First-principles data

diamond cubic Si in Fd-3m, Ti on Si's site, charge -1, spin 1/2, about D2d symmetry, nucleus: Si with 3 Si at 2.33 to 2.34 Å and 1 Ti at 2.50 Å, 2.5 Å from the atom with the most spin, mean of 4 alike
functional: hybrid DFT (HSE06)
remark: sensitive to the k-mesh
spin-up minus spin-down electron count in the atom's Voronoi cell: 0.004 electrons
s-orbital spin population in the atom's PAW sphere: -0.004 electrons
net p-electron spin within the atom's projector augmented-wave sphere: -0.010 electrons
d contribution to the site's PAW-sphere spin magnetisation: 0.004 electrons